First-principles data

crystal & system & theory & remark & dissociation energy at 0 K [eV] \\
\hline
the gas-phase dissociation TiCl3(hfac)⁺ → TiCl2(hfac)⁺ + Cl & hfac: hexafluoroacetylacetonato & ωB97M-V//ωB97X-D3(BJ) & not checked against measurements & 0.84 \\
the gas-phase dissociation V(NtBu)I3⁻ → V(NtBu)I2 + I⁻ & - & ωB97M-V//ωB97X-D3(BJ) & not checked against measurements; far from the other functionals; the double hybrid and the other functionals disagree & 2.35 \\
the gas-phase dissociation RuH(iPr-amd)(CO)2⁻ → Ru(iPr-amd)(CO)2⁻ + H & iPr-amd: N,N'-diisopropylacetamidinato & ωB97M-V//ωB97X-D3(BJ) & not checked against measurements & 1.99 \\
gas-phase dissociation YH(OiPr)2⁻ → Y(OiPr)2 + H⁻ & - & ωB97M-V//ωB97X-D3(BJ) & not checked against measurements & 2.72 \\
gas-phase dissociation SnF(hmds)⁻ → Sn(hmds) + F⁻ & hmds: bis(trimethylsilyl)amido & ωB97M-V//ωB97X-D3(BJ) & not checked against measurements & 3.00 \\
breakup of the free negative ion Nb(CF$_3$)Cl$_4$⁻ into Nb(CF$_3$)Cl$_3$⁻ and Cl fragments & - & ωB97M-V//ωB97X-D3(BJ) & not checked against measurements & 3.43 \\
gas-phase dissociation Se(NEt2)(OH)⁺ → Se(OH)⁺ + NEt2 & - & ωB97M-V//ωB97X-D3(BJ) & not checked against measurements; the ion is at best metastable & 3.74 \\
gas-phase dissociation Pt(CO)3(SMe2)⁺ → Pt(CO)3⁺ + Me2S & - & ωB97M-V//ωB97X-D3(BJ) & not checked against measurements & 1.53 \\
gas-phase dissociation Zr(GeH3)(NMe2)3⁻ → Zr(NMe2)3 + GeH3⁻ & - & ωB97M-V//ωB97X-D3(BJ) & not checked against measurements & 1.50 \\